Computed values

According to r2SCAN, cubic Ba₂CeO₆Pt (Fm3̄m) has a net magnetization of 0.00 μB/atom.

At the PBEsol level, monoclinic C₃Na₂O₆ (C2/c) shows a theoretical density of 1.88 g/cm³ and a formation energy with respect to competing phases of 59 meV per atom.

At the r2SCAN level, tetragonal N₄TiZr₃ (I4/mmm) shows a bulk elastic modulus of 266 GPa.

At the r²SCAN+rVV10 with the gap of G0W0 from r²SCAN, with independent particles level, triclinic O₈Sb₃Ta (P1̄) (gap: G0W0, wavelength: 193, period: 100, width: 30, height: 150) shows a film n at 193 nm of 2.80 and a film extinction coefficient at 193 nm of 1.03.